Ag3Sb (P-6m2), under biaxial strain of +2% in the (0001) plane, other dimensions fixed
functional: PBE
remark: doubtful
DOS near E_F (about ±0.2 eV): 0.362 states/eV per atom
mean magnitude of the group velocity on the Fermi surface: 9.435 10⁵ m/s

TaW2S5Se, 2D form
functional: vdW-DF-cx
DOS near E_F (about ±0.2 eV): 0.329 states/eV per atom

Ba2TiNbS6 (P-3m1), -0.8% axial strain in the [1-100] direction
functional: PBE
remark: doubtful
DOS near E_F (about ±0.2 eV): 0.108 states/eV per atom

Cd2AsF (R3m), external pressure of 2 GPa
functional: PBE
remark: doubtful
DOS near E_F (about ±0.2 eV): 0.034 states/eV per atom

Pt3Pb2TeS (R3m), +0.75% biaxial strain in the (0001) plane
functional: PBE
remark: doubtful
DOS near E_F (about ±0.2 eV): 0.265 states/eV per atom

TlAg3O2 (R-3m), at 7.5 GPa
functional: optB86b-vdW
DOS near E_F (about ±0.2 eV): 0.051 states/eV per atom

TiAl (P-6m2), biaxial ε_∥ = +1%, (0001) plane
functional: LAK
DOS near E_F (about ±0.2 eV): 1.133 states/eV per atom
mean magnitude of the group velocity on the Fermi surface: 3.215 10⁵ m/s
E(ε) − E(0): 2.313 meV per atom
mean in-plane stress (negative in compression): 2.090 GPa

MgIn3 (I4/mmm)
functional: PBE+D3(BJ)
DOS near E_F (about ±0.2 eV): 0.414 states/eV per atom
mean magnitude of the group velocity on the Fermi surface: 12.48 10⁵ m/s
energy per atom referenced to the P4/mmm structure: -5.54 meV per atom

ordered W0.5Mo0.5O3 (P4/mmm)
functional: PBE
remark: doubtful
DOS near E_F (about ±0.2 eV): 0.103 states/eV per atom

Zr2Rh4AlSb (R-3m), +1% biaxial strain in the (0001) plane
functional: PBEsol
DOS near E_F (about ±0.2 eV): 0.455 states/eV per atom
E(ε) − E(0): 2.727 meV per atom
mean in-plane stress (negative in compression): 2.624 GPa

TaNb2C3 (Cm), on the lattice of TaNb2N3
functional: r2SCAN
DOS near E_F (about ±0.2 eV): 0.705 states/eV per atom

ZrTaGe2 (Pmmm)
functional: PBEsol
DOS near E_F (about ±0.2 eV): 0.506 states/eV per atom

PtAuIn2Ge2 (R-3m), +1.6% [11-20] uniaxial strain, lateral dimensions fixed
functional: PBE
DOS near E_F (about ±0.2 eV): 0.401 states/eV per atom
E(ε) − E(0): 1.423 meV per atom
applied uniaxial stress (σ > 0 for tension): 1.497 GPa

Pd2GeAl (C222)
functional: LDA
DOS near E_F (about ±0.2 eV): 0.453 states/eV per atom
mean magnitude of the group velocity on the Fermi surface: 5.893 10⁵ m/s

LaNiGa2 (Cmmm), external pressure of 3 GPa
functional: r2SCAN
DOS near E_F (about ±0.2 eV): 0.645 states/eV per atom

TiSSe (P3m1)
functional: vdW-DF-cx
DOS near E_F (about ±0.2 eV): 0.246 states/eV per atom
mean magnitude of the group velocity on the Fermi surface: 3.668 10⁵ m/s